DFT results

Crystal	Space group	Case	observed	Theory	Remark	Result
Tl4PbTeBr8	I-4	-	-	r2SCAN+rVV10	-	magnetic moment 0.00 μB/atom
monoclinic SnSe	P2$_1$/m	-	-	DFT-r2SCAN	-	magnetic moment 0.00 μB/atom
orthorhombic Na$_2$W$_2$O$_7$	Ima2	-	-	DFT-r2SCAN	-	computed band gap 2.45 eV
monoclinic MnTi$_2$O$_5$	C2/c	-	-	HSE06, on the structure from r2SCAN	-	electronic permittivity 5.46
HfZrO	P21/c	-	-	DFT-r2SCAN	-	resistivity at 300 K 42.4 μΩ cm
NaFeAlH6	P312	-	-	r2SCAN+rVV10	-	computed band gap 1.66 eV
monoclinic ZnGaSnAs$_3$	P2$_1$	-	-	DFT-HSE06	-	computed least direct gap 0.81 eV
trigonal Ca$_3$Y$_3$Bi$_2$Te$_4$	P$\bar{3}$m1	-	-	rev-vdW-DF2	-	formation energy -1.42 eV/atom
CuSbTeSe	P63mc	-	-	DFT-r2SCAN	-	computed Kane energy of the transition across the least direct gap 4.74 eV
orthorhombic Ga$_2$TiO$_5$	Pnma	-	-	DFT-r2SCAN	-	static dielectric constant 51.1
triclinic RuN$_3$Cl$_2$	P$\bar{1}$	-	-	r2SCAN+rVV10	-	computed least direct gap 2.49 eV
PdF2-type NiF2	Pa-3	(111) surface	-	DFT-r2SCAN	-	ionization potential 7.38 eV
rhombohedral Ga$_3$SiAs$_3$	R3	spin polarisation off	-	DFT-r2SCAN	-	density 4.90 g/cm³
orthorhombic TiVB$_2$	Pmma	-	-	DFT-PBEsol	-	magnetic moment 0.00 μB/atom
Rh$_2$O$_3$(III)	-	-	-	DFT-r2SCAN	-	electronic permittivity by r2SCAN 14.44
tetragonal Li$_3$MgNiO$_2$F$_3$(001) surface	P4/nmm	-	-	DFT-r2SCAN	-	surface energy 0.45 J/m2
monoclinic ordered SnTe$_{0.5}$Se$_{0.5}$	P2$_1$/c	temperature: 600, bands: hse06, carriers: electrons, doping: 19	-	perturbation theory (r2SCAN)	-	electronic permittivity, as AMSET was given it 17.9
cubic ordered BeTe$_{0.25}$Se$_{0.75}$	P$\bar{4}$3m	temperature: 300	-	Boltzmann equation in r2SCAN+rVV10	-	mean lattice thermal conductivity at 300 K by the Boltzmann equation in r2SCAN 49.59 W/(m K); lattice thermal conductivity in r2SCAN with dispersion forces at 300 K in the worst direction 49.6 W/(m K); ratio of the best direction's lattice thermal conductivity to the worst's at 300 K by the Boltzmann equation in r2SCAN 1.00; mean width of the phonons, as a share of their frequency, at 300 K by the Boltzmann equation in r2SCAN 0.26 %; share of the lattice thermal conductivity that is tunnelling between modes at 300 K by the Boltzmann equation in r2SCAN 0.40 %
hexagonal ZrNbC$_2$	P6$_3$/mmc	-	-	DFT-r2SCAN	-	formation energy -0.78 eV/atom
AlP	Iba2	-	AlP (zincblende, F-43m): formation enthalpy -164.4 kJ/mol, or -0.8519 eV/atom (298.15 K)	DFT-r2SCAN	-	formation energy -0.69 eV/atom
orthorhombic KSrBi(101) surface	Pnma	-	-	r2SCAN+rVV10	-	surface energy 0.46 J/m2
trigonal NaPrSnS$_3$	P3m1	-	-	r2SCAN+rVV10	4f moments left out	magnetic moment 0.00 μB/atom
rhombohedral ZnAlSbTe(01$\bar{1}$8) surface	R3m	-	-	r2SCAN+rVV10	-	surface energy 0.61 J/m2
tetragonal La$_3$AgIn$_2$Se$_8$	I$\bar{4}$2d	-	-	DFT-r2SCAN	-	shear modulus 18 GPa; Young's modulus 47 GPa
half-Heusler ZrNiSn	F$\bar{4}$3m	temperature: 300	thermal conductivity 10 W/(m K) (half-Heusler, lattice part, approximate)	Boltzmann equation in r2SCAN+rVV10	-	mean lattice thermal conductivity in r2SCAN with dispersion forces at 300 K 18.7 W/(m K); lattice thermal conductivity in its worst direction at 300 K by the Boltzmann equation in r2SCAN 18.72 W/(m K); ratio of the best direction's lattice thermal conductivity to the worst's at 300 K by the Boltzmann equation in r2SCAN 1.00; mean width of the phonons, as a share of their frequency, at 300 K by the Boltzmann equation in r2SCAN 0.51 %; share of the lattice thermal conductivity that is tunnelling between modes at 300 K by the Boltzmann equation in r2SCAN 0.66 %
tetragonal WP(111) surface	P4$_2$mc	-	-	DFT-r2SCAN	-	surface energy 2.02 J/m2
rhombohedral In$_3$Ir$_4$Sb$_3$Te$_6$	R3	-	-	DFT-r2SCAN	-	shear modulus 53 GPa; Young's modulus 132 GPa
NaBeP	P4/nmm	-	-	DFT-r2SCAN	-	bulk modulus 55 GPa
orthorhombic YCrS$_3$	Pnma	-	-	r2SCAN, without spin-orbit coupling, averaged at 300 K, over all directions	-	mean hole mass 0.56 mₑ
monoclinic CsB$_3$Se$_5$	P2$_1$/c	gap: HSE06, wavelength: 589, thickness: 500	-	r2SCAN with independent particles and HSE06's gap, at long wavelengths	-	long-wave refractive index by independent particles 2.30; long-wave birefringence by independent particles 0.056
ScInO3	R-3	-	-	DFT-HSE06	-	computed least direct gap 5.09 eV
cubic In$_5$F$_{12}$	Im$\bar{3}$	-	-	G0W0 from r2SCAN	-	narrowing of the bands at the Fermi level by G0W0 from r2SCAN -13 %; occupied bandwidth by G0W0 from r2SCAN 0.99 eV; quasiparticle weight Z at the Fermi level by G0W0 from r2SCAN 0.59